Calculated properties

According to PET-MAD-S 1.6 (machine-learned potential), SnHf2N (space group No. 166) has a lowest optical phonon frequency at Γ (imaginary shown as negative) of 69.19 cm⁻¹.
According to SevenNet-l3i5 (machine-learned potential), Pd2Nb (space group No. 71) has a lowest optical phonon frequency at Γ (imaginary shown as negative) of 127.2 cm⁻¹.